Task: estimate the GGA-PBEsol result for Y$_{2}$InGaO$_{6}$ (P$\bar{6}$m2).
Answer: electron band mass 0.37 m_0

Q: What does r2SCAN meta-GGA give for Pb2ZrTiO6 (Pmm2) (remark: doubtful)?
A: The electron band mass is 1.11 m_0.

Task: estimate the PBEsol+D3 result for CaSO4 (F-43m).
Answer: electron band mass 0.70 m_0

Q: What does GGA-PBEsol give for willemite-II trisilicon tetranitride?
A: The electron band mass is 0.61 m_0.
In experiments on Si3N4 (amorphous), the electron mass is 0.5 m_e (film, approximate value).